DFT results

otherwise H-covered Si(001) with a (2×1) reconstruction, reaction SiH2Cl2(g) → SiH2Cl* + Cl* (dissociative adsorption; SiH2Cl goes to the Sn atom and Cl to the Si atom) at the two atoms of one dimer (bare Si and bare Sn), 2.36 nm² cell | r2SCAN+rVV10 | length of the newly formed Si-Sn bond in the product: 2.57 angstrom | length of the newly formed Cl-Si bond in the product: 2.08 angstrom